Computed values

Compound, Space group, System, Theory, Remark, Result
Rh(CH3C(O)CHC(CH2)O)(acac)* → Rh(acac)* + CH3C(O)CHC(CH2)O* on the Rh(111) surface, -, acac: acetylacetonate, RPBE//rev-vdW-DF2, DFT didn't follow the whole path, activation barrier from the adsorbed reactant 1.07 eV
monoclinic hafnium(IV) oxide, P21/c, "(H_i + H_i) complex, overall spin moment 1 μB when the defect charge is +1, 0 μB when it is 0, metastable arrangement when it is +1", HISS, one charge is never the lowest (negative U); this method missed its lab check, transition level above valence band (+1/0) 2.00 eV; transition level below conduction band (+1/0) 4.57 eV